First-principles data

Within rev-vdW-DF2, SiF₄* → SiF₃* + F* on Mo(321) precovered with 16.2 Si/nm² (1.11 nm² cell) is found to have a breaking Si-F bond distance at the TS of 1.76 Å, a magnitude of the imaginary frequency at the transition state in the rigid-slab approximation of 167 cm-1, a transition-state net Bader charge of the adsorbate of -0.49 e and a ZPE difference between transition state and initial state of -0.04 eV.
free-standing single layer of 1T-HfS₂ with one adsorbed palladium atom was studied in r²SCAN+rVV10, where its q at EF = E_VBM + Eg/2 equals 0.00 e.
An ordered monolayer of the thiol C12H26S (R-SH → RS* + H*, R = dodecyl, H* on a surface anion) on bare (001) surface of the monoclinic polymorph of WO₃ (1.84 molecules per nm², 1 per cell) was studied in BEEF-vdW on rev-vdW-DF2 geometries (remark: not checked against measurements; protons moved, so the layer isn't quite the equation's product), where its energy of reaction per attached molecule starting from the unfunctionalised substrate and the gas (negative if downhill) equals -1.26 eV.
Within binary-encounter-Bethe (BEB) theory on Hartree-Fock orbitals with an ωB97M-V threshold, gaseous Ta(NtBu)H (name: (tert-butylimido)hydridotantalum) (remark: not checked against measurements; Hartree-Fock's electronic state may differ from DFT's; a ground state's spin is unsure; spin-contaminated; lacks the spin-orbit correction) is found to have a 8 eV total electron ionisation (EI) cross-section of 0.553 Å², a 10 eV total electron ionisation (EI) cross-section of 1.34 Å², a 12 eV total electron ionisation (EI) cross-section of 2.34 Å², a 15 eV total electron ionisation (EI) cross-section of 4.47 Å², a 20 eV total electron ionisation (EI) cross-section of 8.68 Å² and a 30 eV total electron ionisation (EI) cross-section of 14.3 Å².
Within binary-encounter-Bethe (BEB) theory on Hartree-Fock orbitals with an ωB97M-V threshold, gaseous SiMe3(O2CH) (name: (formato)trimethylsilane) (remark: not checked against measurements) is found to have a peak total electron-impact ionisation cross-section of 15.6 Å² and a peak position of the electron-impact ionization cross section of 80 eV.
Within harmonic transition-state theory on optB88-vdW//rev-vdW-DF2, SiHN(CH₃)₂ dissociation into N(CH₃)₂ and SiH on the Si-terminated (011) surface of MnP-type RhSi (lattice axes b < a < c) (remark: the same calculation in rev-vdW-DF2 missed its lab check on barriers) is found to have a log10 of the rate constant of the forward reaction in s⁻¹ at 200 °C of 7.8, a log10 of the rate constant of the forward reaction in s⁻¹ at 300 °C of 8.8, a log10 of the rate constant of the forward reaction in s⁻¹ at 400 °C of 9.6 and a base-10 logarithm of the per-site reverse rate constant in s⁻¹ at 300 °C and unit coverages of 11.5.
atomic H adsorbed on bare TiC(100) (coverage 0.82 per nm²) was studied in r²SCAN+rVV10 (remark: this method missed its lab check), where its adsorption energy (negative if bound) equals -2.85 eV and its adsorption energy E_ads, with ½ E(H₂) as the adsorbate reference equals -0.52 eV.
the gas-phase dissociation HNsBu2 → NsBu2 + H (parent molecule: di-sec-butylamine) was studied in r²SCAN-D4//ωB97X-D3(BJ) (remark: not checked against measurements), where its 0 K bond dissociation energy equals 3.66 eV.
an isolated system of one neutral strontium atom and one neutral tungsten atom (lowest electronic state found, relative to the separate atoms) was studied in scalar-relativistic PBE0 (remark: not checked against measurements), where its pair potential V(r) at r = 0.35 Å equals 9513.1 eV, its pair potential V(r) at r = 0.4 Å equals 6528.0 eV, its pair potential V(r) at r = 0.45 Å equals 4600.9 eV, its pair potential V(r) at r = 0.5 Å equals 3270.9 eV, its pair potential V(r) at r = 0.6 Å equals 1713.8 eV and its pair potential V(r) at r = 0.7 Å equals 973.6 eV.
The etch step *Hf + *OH + HBr(g) → *Hf-Br + H2O(g) (HBr turning OH into H2O) on aminated monoclinic-phase HfO₂(001) whose surface holds 3.8 bridging NH₂ and 3.8 bridging OH per nm² (1.06 nm² cell) was studied in r²SCAN+rVV10 (remark: the surface is metastable, as it has a lower form), where its ZPE correction to Ea (from the adsorbed state) equals -0.04 eV, its change in zero-point energy from the separated reactants to the transition state equals 0.01 eV and its zero-point energy correction to the pre-reaction adsorption energy equals 0.05 eV.
Within rev-vdW-DF2//r²SCAN+rVV10, the etch step *PtBr + *Br → PtBr2(g) (the Pt is an adatom, and takes Br from the terrace) on Pt(111) with its terrace covered by 3.7 Br per nm² (1.07 nm² cell) (remark: not checked against measurements; its electronic state is in doubt; other bonds change too; the open-shell product is less sure) is found to have a reaction energy to the separated products of 2.92 eV, an energy of the desorbed gaseous product relative to its adsorbed state of 3.37 eV and an energy cost of releasing the gaseous product from its lowest adsorbed form found of 3.43 eV.
the surface reaction SiH₃F_ads → SiH₃_ads + F_ads on tetragonal MoSi₂(110) terminated by both Mo and Si atoms was studied in RPBE//rev-vdW-DF2 (remark: not checked against measurements), where its energy of reaction with all species adsorbed separately equals 0.34 eV.
the gas-phase reaction of Ru(C₆H₆) with Si₂H₆ giving the oxidative-addition product Ru(C₆H₆)(SiH₃)₂ was studied in ωB97M-V//ωB97X-D3(BJ) (ωB97X-V for some structures) (remark: this method missed its lab check on transition metals' reaction enthalpies; a species has a lower, rearranged form; the bond is only partly broken in the product; a species is a high-lying triplet, not what would really form), where its reaction enthalpy ΔHr (298 K) equals -157.2 kJ/mol, its ΔGr at 1 bar and 100 °C equals -103.9 kJ/mol, its ΔGr at 1 bar and 200 °C equals -88.9 kJ/mol, its ΔGr at 1 bar and 300 °C equals -74.0 kJ/mol and its ΔGr at 1 bar and 400 °C equals -59.2 kJ/mol.
Within r²SCAN-D4/SMD//B3LYP-D4, Si-H bond breaking in Si(OH)F₂-H (etch species: HF₂⁻, solvent: water) (3 further explicit waters, etchant at 1 mol/L, associative path) (remark: this method missed its lab check; in ωB97M-V/SMD it lies below a neighboring minimum, so is no barrier from that side) is found to have a Gibbs free energy of the first transition state (Si-F bond formation) relative to the separated reactants at 25 °C of 10.4 kJ/mol.
A Zn atom (bonded to 4 O; 3.28 Å from the defect) at interstitial H (charge -1; as a hydroxyl; nearest metals In at 2.5 Å, Zn at 2.7 Å, In at 2.8 Å, In at 2.8 Å and In at 3.1 Å) in amorphous InGaZnO_x (In/Ga/Zn molar ratio 2/1/3) was studied in HSE06 on r²SCAN geometries (remark: such values missed their lab check; a learned potential made the glass; it may ionize in a larger cell; metals trap two of the electrons, and in HSE06 such forms are almost never as stable as charge +1; includes a lasting rearrangement of the glass), where its ⁶⁷Zn quadrupolar coupling constant C_Q equals -22.6 MHz.
Ti on Nb's site in NbSi2 [P6222] was studied in RPBE (remark: not checked against measurements), where its E_f − E_f,min for Ti sites, Nb-rich limit bounded by zero native defect formation energy equals 0.94 eV, its E_f − E_f,min for Ti sites, Si-rich limit bounded by zero native defect formation energy equals 0.00 eV and its E_f − E_f,min for Ti sites at mid-range chemical potentials equals 0.00 eV.
H interstitial in an amorphous Ga-Zn mixed oxide (Ga:Zn = 1:2 by moles of metal) (156-atom sample no. 6) was studied in DD-PBE0 (remark: a learned potential made the glass; the activation energy is too high, to judge by measurements; a lower path may be missing), where its long-range migration barrier from the lowest-energy site, charge state +1 equals 1.38 eV.
The reaction ZrBr3* + F* → Zr vacancy + ZrFBr3(g) at a top Zr atom (originally bonded to already come out onto the surface, 6.4 Å from its site, and has 6 F) on m-ZrO₂(1̄11) fluorinated to 18.0 F per nm² (in a rebuilt form of the surface, 1.33 nm² cell) was studied in r²SCAN+rVV10 (remark: not checked against measurements; a state may be metastable; the surface has many rebuilt forms, and lower ones may exist; the surface is metastable, as it has a lower form), where its desorption energy of the etching product equals 2.37 eV.
Within harmonic transition-state theory on r²SCAN+rVV10//rev-vdW-DF2, the surface reaction cyclo[CCCH₂CHCHCHCHCH](a) → CH₂CHCHCHCHCHCC(a) on the Cu(111) facet (remark: the same calculation in rev-vdW-DF2 missed its lab check on barriers) is found to have a log10 of the rate constant of the forward reaction in s⁻¹ at 200 °C of 3.8, a log10 of the rate constant of the forward reaction in s⁻¹ at 300 °C of 5.6, a log10 of the rate constant of the forward reaction in s⁻¹ at 400 °C of 6.9 and a log₁₀ of the backward rate constant kb (s⁻¹) at 300 °C of 5.4.
The point defect Fᵢ in rhombohedral ZnInGaO₄ [R3m] (ordered model, charge -1, no free-carrier scattering, 1e20 defects/cm³) was studied in PBEsol (partly with r²SCAN force constants) + T-matrix and Boltzmann transport (remark: the same calculation in r2SCAN missed its lab check on dopants that give free carriers; the defect's scattering is probably a little low; the real, disordered material conducts heat much less well), where its average defect scattering rate of 0.5 THz phonons from the force-constant difference alone equals 0.030 ns⁻¹, its average defect scattering rate of 1 THz phonons from the force-constant difference alone equals 0.46 ns⁻¹, its average defect scattering rate of 1.5 THz phonons from the force-constant difference alone equals 2.3 ns⁻¹, its average defect scattering rate of 2 THz phonons from the force-constant difference alone equals 10 ns⁻¹, its average defect scattering rate of 3 THz phonons from the force-constant difference alone equals 32 ns⁻¹ and its average defect scattering rate of 4 THz phonons from the force-constant difference alone equals 37 ns⁻¹.
The point defect Tiᵢ in alpha-Ge (in its lowest form at each charge) was studied in DD-r²SCAN, where its lowest eigenvalue of the elastic dipole tensor in charge state +2, with the Fermi level at the VBM (positive for lattice expansion) equals 7.6 eV, its intermediate principal value of the force dipole tensor (elastic dipole, positive for dilation of the crystal) in the +2 charge state, EF at the valence band top equals 7.6 eV and its highest elastic dipole principal value for the defect with charge +2, Fermi level at the top of the valence band (expansion positive) equals 8.2 eV.
An O atom (neighbours Ga at 1.82 Å (which has 4 O), In at 2.19 Å (6 O), In at 2.21 Å (6 O); 2.72 Å from the defect) at an O vacancy holding one H (charge +1; as H on metal; the missing O was bonded to 2 In and 1 Zn; nearest metals In at 2.1 Å, In at 2.1 Å, Zn at 2.2 Å, In at 3.2 Å and Zn at 3.2 Å) in amorphous InGaZnO_x (In/Ga/Zn molar ratio 5/1/3) was studied in r²SCAN (remark: such values missed their lab check; a learned potential made the glass), where its ¹⁷O NMR quadrupolar coupling parameter C_Q equals 3.64 MHz and its quadrupolar asymmetry parameter ηQ equals 0.54.
oxygen vacancy (V_O) in amorphous indium gallium oxide with In:Ga = 3:1 (180-atom sample no. 2) was studied in HISS (remark: a learned potential made the glass; not checked against measurements), where its E_CBM − ε(+2/0), each charge state in its own ground-state site equals -0.35 eV.
the 180° domain wall on (10-10) in wurtzite GaN (the zigzag inversion boundary IDB*, at -3% biaxial strain across the polar axis) was studied in r²SCAN (remark: not checked against measurements), where its EDW equals 379.5 mJ/m², its ΔE‡ for a one-step displacement of the whole domain wall, per wall area equals 711.3 mJ/m² and its polarization change across the domain wall equals 292.7 μC/cm2.